Compound	Symmetry	Theory	Result
orthorhombic Ag-Au-Al compound AgAuAl	Amm2	r2SCAN meta-GGA	ρ_calc 11.24 g/cm^3; average nearest-neighbour interatomic distance 2.690 angstrom; lattice constant a 9.339 angstrom; lattice parameter b 4.641 angstrom; c-axis length 9.051 angstrom
monoclinic potassium silver oxide (KAgO2)	C2/c	SevenNet-l3i5 (machine-learned potential)	relative total energy (Pmmm phase taken as zero) -4.93 meV atom⁻¹